Formula, Symmetry, Case, Method, Remark, Result
La₅As₄Sb, I4/mmm, "+1.5% (001) biaxial strain, out-of-plane dimension fixed", r²SCAN, -, average DOS within approximately ±0.2 eV of the Fermi level 0.045 states/eV per atom; E(ε) − E(0) 6.876 meV per atom; mean in-plane normal stress in the tension-positive convention 2.333 GPa
NiCoIr₅Fe₃, Pm, -, GGA-PBEsol, -, average DOS within approximately ±0.2 eV of the Fermi level 1.204 states/eV per atom; spin polarisation in the vicinity of the Fermi level -2.90 %; maximum spin magnetic moment on a single atom 2.037 μB
MgLi₂GeTe₄, I4̄, -, HSE12, -, calculated energy band gap 2.2 eV
V₂HfN₂, Immm, -, PET-OMAD-S (machine-learned potential), without LO-TO splitting, maximum zone-center phonon frequency (no LO-TO splitting) 665 1/cm
C₂H₃AuClN, P2₁/m, -, rVV10, without LO-TO splitting, maximum zone-center phonon frequency (no LO-TO splitting) 3023 1/cm
PtFeO₄, Imm2, -, CHGNet 0.3.0 (machine-learned potential), without LO-TO splitting, maximum zone-center phonon frequency (no LO-TO splitting) 591 1/cm
Pd₉Cr₂Zr, P4/mmm, -, GGA-PBEsol, -, atomic volume 15 Å3/atom
AgCuNi₁₂Pd₂, Cmmm, -, SevenNet-0 (machine-learned potential), -, lowest Γ-point phonon frequency excluding acoustic modes (imaginary reported as negative) 37.12 1/cm
InNiAuAg, P3m1, -, r²SCAN, -, atomic volume 17 Å3/atom
Ti₃ZrS₈, P2/m, -, HSE06+D3, -, calculated density 3.245 g/cm³; ⟨d_NN⟩ 2.429 Å
Mo₂WTaSe₈, P6̄m2, (0001) in-plane biaxial strain of +1.5%, r2SCAN+rVV10, -, atomic volume 22 Å3/atom
C12H6N2O2S, P21/c, -, HSE06+D3, -, calculated lowest direct band-gap energy E_dir 3.381 eV